C18H15AgN4O4 (space group P-1), p-type transport | HSE06 with spin–orbit coupling (remark: The holes are so heavy that they may hop rather than move in bands, which the calculation assumes) | Seebeck coefficient at 900 K (doping 1e+18 per cm³) 733 μV/K | Seebeck coefficient at 900 K (doping 1e+19 per cm³) 535 μV/K | Seebeck coefficient at 900 K (doping 1e+20 per cm³) 335 μV/K | Seebeck coefficient at 900 K (doping 1e+21 per cm³) 126 μV/K
InBr3 (indium(III) bromide) (space group C2/m), p-type transport | HSE06 with spin–orbit coupling | Seebeck coefficient at 900 K (doping 1e+18 per cm³) 832 μV/K | Seebeck coefficient at 900 K (doping 1e+19 per cm³) 633 μV/K | Seebeck coefficient at 900 K (doping 1e+20 per cm³) 435 μV/K | Seebeck coefficient at 900 K (doping 1e+21 per cm³) 236 μV/K